Computed values

CaPtN [P42/mmc], +3% biaxial strain in the (110) plane by r2SCAN -> strain normal to the (110) plane -2.876 %
WO3 [P21/c], +2.4% shear strain between [001] and [010] by WC -> energy relative to the unstrained cell 0.829 meV/atom, shear stress 0.790 GPa
Ni2ZrSc [Fm-3m] by r2SCAN -> density of states within about 0.2 eV of the Fermi level 0.827 states/eV per atom, mean Fermi velocity 4.163 10⁵ m/s, Drude plasma energy (mean over directions) 5.465 eV, resistivity times mean free path, ρλ (mean over directions) 7.761 10⁻¹⁶ Ω m²
Ni2ReTi3 [P4/mmm] by HSE06 -> volume 14 Å³ per atom